According to DFT-LDA, S6 Sn2 V1 in P-3m1 (-1% isotropic strain within the (0001) plane) has an average DOS within approximately ±0.2 eV of the Fermi level of 0.258 states/eV per atom, a spin polarisation in the vicinity of the Fermi level of 86.74 % and a maximum spin magnetic moment on a single atom of 1.340 μB.